Computed values

AgY$_4$C$_2$ (Cmcm)
functional: r2SCAN meta-GGA
mean Bader charge (Y): 1.60 e
mean Bader charge (Ag): -1.77 e
mean Bader charge (C): -2.31 e

calcium amidoborane (C2)
functional: r²SCAN+rVV10
electron mass (along b): 0.52 m_e
electron mass (at 16° from the normal to the bc plane): 0.69 m_e
electron mass (at 16° from c): 1.1 m_e

FeMnGe (P-62m)
functional: r2SCAN meta-GGA
log moment slope with log volume: 0.65
hydrostatic bulk modulus: 144 GPa

PbLi$_3$F$_7$ (Cm)
functional: r²SCAN shifted to the HSE06 gap
refractive index at long wavelengths: 1.52
electronic permittivity: 2.32
refractive index at 589 nm: 1.54
birefringence at long wavelengths: 0.038
birefringence at 589 nm: 0.043
Abbe number: 41

ordered Na$_{0.5}$Li$_{0.5}$GeBr$_3$ (C2/c)
functional: r²SCAN+rVV10 shifted to the HSE06 gap
refractive index at long wavelengths: 2.05
electronic permittivity: 4.20
refractive index at 589 nm: 2.14
birefringence at long wavelengths: 0.056
birefringence at 589 nm: 0.068
Abbe number: 16

YAuOS (P2221)
functional: HSE06 hybrid DFT
computed least direct gap: 2.99 eV
computed band gap with spin-orbit coupling: 2.85 eV
computed least direct gap with spin-orbit coupling: 2.85 eV

GaZnCuTa (Pmmm)
functional: r2SCAN meta-GGA
interband ε2 (0.5 eV): 21
interband ε2 (0.75 eV): 21
interband ε2 (1 eV): 20
interband ε2 (1.25 eV): 16
interband ε2 (1.5 eV): 14
interband ε2 (2 eV): 12

KMg2FeAlSi3O12 (P1)
functional: r²SCAN+U
formation energy: -2.9 eV per atom